{"compound": "ScTiNi₄Al₂ intermetallic", "space_group": "P-6m2", "method": "SevenNet-l3i5 (machine-learned potential)", "remark": "without LO-TO splitting", "highest Γ-point phonon frequency [1/cm]": 348}
{"compound": "CoNi₂Sn intermetallic", "space_group": "P4/mmm", "system": "on the lattice of RhNi2Sn", "method": "DFT-PBEsol", "mean density of states in a window of roughly ±0.2 eV centred on E_F [states/eV per atom]": 1.171, "mean carrier speed at the Fermi energy [10⁵ m/s]": 1.494, "spin polarisation near the Fermi level [%]": -76.86, "largest local spin magnetic moment μ_spin [μ_B]": 0.931}
{"compound": "TiMoPd4", "space_group": "C2/m", "method": "DFT (LDA)", "remark": "doubtful: it includes the strain energy of another functional's geometry", "enthalpy of formation [eV/atom]": -0.42}
{"compound": "Al1 Ga3 Se4 Te2", "space_group": "Cm", "method": "PET-OMAD-S+D3(BJ) (machine-learned potential)", "bulk modulus B [GPa]": 36}
{"compound": "Au1 La2 Li1 O2 Te2", "space_group": "P-4m2", "method": "DFT-r2SCAN", "CBM effective mass [mₑ]": 2.88}
{"compound": "Ge2 La2 O1 Y2", "space_group": "I4/mmm", "method": "DFT-r2SCAN", "bulk modulus B [GPa]": 79}
{"compound": "As3 Cs1 Hg1 O6", "space_group": "R3", "method": "HSE06@PBE", "theoretical bandgap energy [eV]": 2.74}
{"compound": "WCr₂PtC (tungsten chromium platinum carbide)", "space_group": "P4/mmm", "system": "+0.5% biaxial strain in the (001) plane", "method": "AM05", "mean density of states in a window of roughly ±0.4 eV centred on E_F [states/eV per atom]": 0.967, "largest local spin magnetic moment μ_spin [μ_B]": 1.160}
{"compound": "BeAs₂ (beryllium arsenide)", "space_group": "C2/c", "system": "-1.6% biaxial strain in the (001) plane", "method": "DFT-HSE06", "theoretical bandgap energy [eV]": 0.92}
{"compound": "TaCr₄Al₃ intermetallic", "space_group": "P4/mmm", "method": "DFT-HSE06", "theoretical bandgap energy [eV]": 0.00}
{"compound": "RbBrF", "space_group": "I4/mmm", "method": "DFT-HSE06", "CBM effective mass [mₑ]": 1.13}
{"compound": "Ag1 Ca1 F1 Te1", "space_group": "P4/nmm", "system": "+0.5% uniaxial strain along [001]", "method": "WC", "theoretical lowest direct band-gap energy E_dir [eV]": 1.217}
{"compound": "Mo1 Nb2 S6 Se2 W1", "space_group": "P1", "system": "-2% biaxial strain in the (001) plane", "method": "GFN1-xTB (tight binding)", "cell volume per atom [Å³/atom]": 16.3}
{"compound": "Nb₂Mn₃Co intermetallic", "space_group": "R-3m", "method": "DFT-r2SCAN", "cell parameter a [Å]": 4.672, "unit cell dimension c [Å]": 12.15, "volumetric mass density [g cm⁻³]": 8.881, "⟨d_NN⟩ [Å]": 2.491}
{"compound": "PtCo₂Ni₂Si₁₀ (platinum cobalt nickel silicide)", "space_group": "R3m", "method": "DFT-r2SCAN", "theoretical bandgap energy [eV]": 0.00}
{"compound": "Zr₆Zn₇ intermetallic", "space_group": "R-3m", "method": "TASK", "theoretical bandgap energy [eV]": 0.00}
{"compound": "Br1 I2 Nb1 O1", "space_group": "C2/m", "system": "+1% biaxial strain in the (010) plane", "method": "r2SCAN+D3(BJ)", "largest Nb–ligand distance in the first coordination shell [Å]": 1.928, "strain perpendicular to the (010) plane [%]": -0.050}
{"compound": "C₃H₆N₆O₅", "space_group": "P2₁/c", "system": "at 1.5 GPa", "method": "optB88-vdW", "remark": "doubtful", "m_h* (harmonic average over directions) [mₑ]": 7.062}
{"compound": "C3 Ge2 Sn3", "space_group": "Pm", "system": "+1.5% uniaxial strain along [100]", "method": "DFT-r2SCAN", "mean density of states in a window of roughly ±0.2 eV centred on E_F [states/eV per atom]": 0.048, "energy difference ΔE with respect to the unstrained lattice [meV/atom]": 1.665, "applied uniaxial stress (σ > 0 for tension) [GPa]": 2.023}
{"compound": "S5 Se1 Te1 Zn7", "space_group": "R3m", "method": "PET-MAD-S 1.6 (machine-learned potential)", "bulk modulus B [GPa]": 68}
{"compound": "Ag2 S3 Se1 Si1 Sr1", "space_group": "P1", "method": "DFT-HSE06", "CBM effective mass [mₑ]": 0.24}
{"compound": "Cu₄Ni intermetallic", "space_group": "I4/mmm", "expt.": "Cu0.8Ni0.2 (alloy): band gap = 0 eV (metallic, no gap)", "method": "HISS", "theoretical bandgap energy [eV]": 0.00}
{"compound": "PbMnZnF₆ (lead manganese zinc fluoride)", "space_group": "P312", "method": "rSCAN", "m_h* (harmonic average over directions) [mₑ]": 4.851, "largest local spin magnetic moment μ_spin [μ_B]": 4.601}
{"compound": "H1 S2 V1", "space_group": "R3m", "system": "+1% uniaxial strain along [1-100]", "method": "rVV10", "remark": "doubtful", "CBM effective mass [mₑ]": 1.08}